First-principles data

| Crystal | Symmetry | Method | Result |
|---|---|---|---|
| RbTeF6 | R-3m | DFT (r2SCAN) | electrons per atom (filled shells, F 2p) 5.5; band centre from the valence band top (filled shells, F 2p) -4.92 eV |
| AmK2TeO6 | Fm-3m | DFT (r2SCAN) | electrons per atom (filled shells, K 3p) 6.0; band centre from the valence band top (filled shells, K 3p) -11.88 eV; electrons per atom (filled shells, Am 6d) 1.5; band centre from the valence band top (filled shells, Am 6d) -3.43 eV; electrons per atom (filled shells, Am 5f) 5.9; band centre from the valence band top (filled shells, Am 5f) -1.28 eV |
| Na3NpSb2Te6 | C2/m | r²SCAN+rVV10 | electrons per atom (filled shells, Te 5s) 1.8; band centre from the valence band top (filled shells, Te 5s) -10.66 eV; electrons per atom (filled shells, Te 5p) 4.6; band centre from the valence band top (filled shells, Te 5p) -2.09 eV |
| rubidium barium iron hydride RbBaFeH6 | F-43m | DFT (r2SCAN) | electrons per atom (filled shells, Rb 4p) 6.0; band centre from the valence band top (filled shells, Rb 4p) -10.87 eV; electrons per atom (filled shells, Ba 5p) 6.0; band centre from the valence band top (filled shells, Ba 5p) -13.13 eV; electrons per atom (filled shells, Fe 3d) 6.8; band centre from the valence band top (filled shells, Fe 3d) -1.54 eV |
| rubidium uranium sulfide RbUS2 | R-3m | r²SCAN+rVV10 | electrons per atom (filled shells, Rb 4p) 6.0; band centre from the Fermi level (filled shells, Rb 4p) -12.52 eV; electrons per atom (filled shells, U 6d) 2.1; electrons per atom (filled shells, U 5f) 3.1; band centre from the Fermi level (filled shells, U 5f) -0.66 eV; electrons per atom (filled shells, S 3p) 4.7 |
| Fe3As2O16 | P-1 | r²SCAN+U | electrons per atom (filled shells, O 2p) 4.5; band centre from the valence band top (filled shells, O 2p) -4.13 eV |
| Co3TeO8 | C2/m | r²SCAN+U+rVV10 | electrons per atom (filled shells, Co 3d) 7.1; band centre from the valence band top (filled shells, Co 3d) -2.71 eV; electrons per atom (filled shells, Te 5s) 0.8; band centre from the valence band top (filled shells, Te 5s) -10.07 eV; electrons per atom (filled shells, Te 5p) 1.2; band centre from the valence band top (filled shells, Te 5p) -6.31 eV |
| Ba-Ir-Ga compound Ba2IrGa2 | R-3m | r²SCAN+rVV10 | electrons per atom (filled shells, Ga 4p) 2.4; band centre from the Fermi level (filled shells, Ga 4p) -3.05 eV |
| rubidium cobalt oxide Rb3CoO2 | Pnma | DFT (r2SCAN) | electrons per atom (filled shells, Rb 4p) 5.9; band centre from the valence band top (filled shells, Rb 4p) -12.32 eV; electrons per atom (filled shells, Co 3d) 7.5; band centre from the valence band top (filled shells, Co 3d) -1.66 eV; electrons per atom (filled shells, O 2p) 5.2; band centre from the valence band top (filled shells, O 2p) -3.27 eV |
| NiAs-type LaI | - | r²SCAN+rVV10 | electrons per atom (filled shells, La 4f) 0.2 |
| Nb-Mn-Ru compound Nb2Mn3Ru | C2 | DFT (r2SCAN) | electrons per atom (filled shells, Nb 4d) 4.3; band centre from the Fermi level (filled shells, Nb 4d) -2.05 eV; electrons per atom (filled shells, Mn 3d) 5.6; band centre from the Fermi level (filled shells, Mn 3d) -2.80 eV; electrons per atom (filled shells, Ru 4d) 7.4; band centre from the Fermi level (filled shells, Ru 4d) -2.92 eV |
| Ni-Pd-Cu compound NiPd8Cu2 | C2/m | DFT (r2SCAN) | electrons per atom (filled shells, Ni 3d) 8.6; band centre from the Fermi level (filled shells, Ni 3d) -2.41 eV; electrons per atom (filled shells, Pd 4d) 9.3; band centre from the Fermi level (filled shells, Pd 4d) -2.65 eV; electrons per atom (filled shells, Cu 3d) 9.8; band centre from the Fermi level (filled shells, Cu 3d) -2.07 eV |